Calculated properties

| formula | system | theory | remark | Zn–O distance for the scissile bond (attacked to departing atom) [Å] | separation between the Zn under attack and the incoming molecule's attacking H [Å] | H···H distance (attacking atom of the molecule to transferred atom) [Å] | distance d(O–H) between the leaving and transferred atoms [Å] |
|---|---|---|---|---|---|---|---|
| amorphous ZnSnO3 | reaction Zn-O + H2 → Zn-H + H-O of one molecule with one Zn-O bond, at one 2.07 Å bond picked as typical, with the attacked Zn bonded to 4 O, and the leaving O to 3 Zn and 1 Sn at angles of 80°, 109° and 125° to the bond, in the product | r2SCAN+rVV10 | a learned potential made the glass; other bonds change too; reducing the cations instead may be far more favourable | 2.68 | 1.78 | 1.43 | 1.00 |